First-principles data

compound  space group  case  method  remark  result
amorphous AlF3  -  top Al atom (originally bonded to 5 F) carrying 2 CH3 (the surface has 2 F fewer), 1.39 nm² supercell  r²SCAN+rVV10  a state may be metastable; one site of one small amorphous model  Bader charge q of the aluminum atom 2.53 e; net Bader charge of all ligands -1.48 e; Δz(Al), outward positive 0.37 Å; length of the shortest bond between Al and a surface atom 1.83 Å; Nb(Al–surface), remaining 3
fluorinated α-Al2O3(0001), with 10.2 F per nm²  -  top Al atom (originally bonded to 3 F and 3 O) carrying 3 Br (the surface has 3 F fewer), in a rebuilt form of the surface, 1.37 nm² cell  r²SCAN+rVV10  a state may be metastable; the starting site has a lower form; the surface has many rebuilt forms, and lower ones may exist  Bader charge q of the aluminum atom 2.50 e; net Bader charge of all ligands -2.32 e; Δz(Al), outward positive -0.01 Å; length of the shortest bond between Al and a surface atom 1.83 Å; Nb(Al–surface), remaining 3
Al on Ti's site in a stack of amorphous HfO2 and amorphous SiO2 between TiN(001) electrodes with 1.7 more O per nm²  -  in the electrode's outer plane at interface 1 (with the amorphous HfO2), at a site bonded to 5 N + 1 O, 8.6×10¹³ per cm²  HSE06  one site in one model  charge state of the Al atom by Bader charge partitioning 2.54 e
Al in place of Ti in the TiN(111)/Hf0.5Zr0.5O2 (orthorhombic)/TiN(111) heterostructure with a surplus of 5.6 O per nm²  -  at interface 1, in the electrode monolayer next to the oxide, with 3 N–defect and 3 O–defect bonds, 6.3×10¹³ cm⁻²  PBEsol  one site in one model  charge state of the Al atom by Bader charge partitioning 2.50 e
H-covered GaN(0001) surface  -  neutral Al atom on Ga's site, 0.75 ML H coverage, 1.05 nm² surface cell  r²SCAN+rVV10  -  Bader charge of the Al atom (in the top atomic layer (a covered site)) 2.44 e; Bader charge of the Al atom (in the top atomic layer (a threefold site)) 2.45 e; Bader charge of the Al atom (in the third atomic layer) 2.50 e; Bader charge of the Al atom (in the fifth atomic layer) 2.50 e
rhombohedral MoS2  -  aluminum interstitial (Al_i)  r²SCAN+rVV10  -  Bader charge of the Al atom in charge state +3 2.40 e; Bader charge of the Al atom in charge state +2 2.29 e; Bader charge of the Al atom in charge state +1 2.17 e
Pb2ZrTiO6  #160  aluminum substitutional on lead (Al_Pb), substitutional site 3a, coordination number 9 with O ligands, mean bond length at the site 2.77 Å  r²SCAN  -  Bader charge of the Al atom in charge state +1 2.55 e
amorphous AlOF  -  top Al atom (originally bonded to 4 F and 2 O) carrying 2 Br (the surface has 2 F fewer), in a rebuilt form of the surface, 1.39 nm² cell  r²SCAN+rVV10  a state may be metastable; one site of one small amorphous model  Bader charge q of the aluminum atom 2.57 e; net Bader charge of all ligands -1.56 e; Δz(Al), outward positive -0.05 Å; length of the shortest bond between Al and a surface atom 1.83 Å; Nb(Al–surface), remaining 4
α-GeTe  R3m  interstitial Al  r²SCAN+rVV10  this charge state isn't settled  Bader charge of the Al atom in charge state +3 1.89 e; Bader charge of the Al atom in charge state +1 1.88 e
monoclinic ZrO2  -  aluminum interstitial (Al_i)  r²SCAN  -  Bader charge of the Al atom in charge state +3 2.56 e; Bader charge of the Al atom in charge state +1 1.81 e
4H-SiC  P63mc  Al on C's site, on the 2b site with 4 Si neighbours at a mean 1.88 Å  r²SCAN  this charge state isn't settled  Bader charge of the Al atom in charge state +5 2.04 e; Bader charge of the Al atom in charge state +4 2.18 e; Bader charge of the Al atom in charge state +3 2.26 e; Bader charge of the Al atom in charge state +2 1.85 e; Bader charge of the Al atom in charge state +1 1.92 e; Bader charge of the Al atom in charge state -1 2.05 e
Al-substituted Ti site in an a-HfO2 stack with TiN(001) electrodes on both sides and 5.2 more O per square nanometre  -  interface #1, 0.9 Å from the electrode's outermost atomic layer, first shell of 5 N and 1 O, 8.6×10¹³/cm²  LAK  one site in one model; the defect moves or rebonds away from this site; includes another atom's leaving its site  charge state of the Al atom by Bader charge partitioning 2.55 e